Computed values

When monoclinic (P21/c) HfO2 with Gd on 6.25% of the cation sites and compensating vacancies on 1.56% of the O sites (stress-free, one quasi-random Hf30Gd2O63 cell) is calculated with DFT (r2SCAN) (remark: not checked against measurements), the mean optical permittivity is 4.48.
We ran DFT-PBEsol on polar orthorhombic (space group No. 29) ZrO2 co-substituted with Al (6.25% of cation sites) and Ge (3.12% of cation sites) plus compensating O-site vacancies (1.56% of O sites) (relaxed lattice parameters and positions (zero stress), one Zr29Al2GeO63 SQS, no configurational averaging) (remark: not checked against measurements; the polar phase is strongly distorted) and found that its mean optical permittivity is 5.35.
When HfO2 (polar orthorhombic Pca2₁) doped with Al on 18.8% of the cation sublattice and charge-balanced by vacancies on 4.69% of O sites (relaxed lattice parameters and positions (zero stress), one Hf26Al6O61 SQS, no configurational averaging) is calculated with DFT (LDA) (remark: not checked against measurements; the polar phase is strongly distorted), the mean optical permittivity is 4.82.
When Gd,Ge-codoped t-Hf0.5Zr0.5O2 (P42/nmc) with 12.5% Gd and 6.25% Ge on the cation sublattice and 3.12% of O sites vacant for charge compensation (relaxed lattice parameters and positions (zero stress), one Hf13Zr13Gd4Ge2O62 SQS, no configurational averaging) is calculated with DFT (r2SCAN) (remark: not checked against measurements; the tetragonal cell is distorted, and is tetragonal only on average), the mean optical permittivity is 4.73.
We ran hybrid DFT (HSE06) on Hf0.5Zr0.5O2 (polar orthorhombic Pca2₁) doped with Y on 6.25% of the cation sublattice and charge-balanced by vacancies on 1.56% of O sites (relaxed lattice parameters and positions (zero stress), one Hf15Zr15Y2O63 SQS, no configurational averaging) (remark: not checked against measurements) and found that its mean optical permittivity is 4.48.
We ran DFT (r2SCAN) on Ge-substituted ZrO2 (monoclinic, P21/c) with a Ge cation fraction of 6.25% (relaxed lattice parameters and positions (zero stress), one Zr30Ge2O64 SQS, no configurational averaging) (remark: not checked against measurements) and found that its mean optical permittivity is 4.81.
When dual cation-doped m-HfO2 (P21/c) with Gd on 6.25% and Ce on 3.12% of cation sites and charge-compensating vacancies on 1.56% of O sites (relaxed lattice parameters and positions (zero stress), one Hf29Gd2CeO63 SQS, no configurational averaging) is calculated with DFT (r2SCAN) (remark: not checked against measurements), the mean optical permittivity is 4.59.
We ran DFT (r2SCAN) on tetragonal (P42/nmc) HfO2 with Y on 12.5% of the cation sites and Ta on 12.5% of the cation sites (stress-free, one quasi-random Hf24Y4Ta4O64 cell) (remark: not checked against measurements; the tetragonal cell is distorted, and is tetragonal only on average) and found that its mean optical permittivity is 4.73.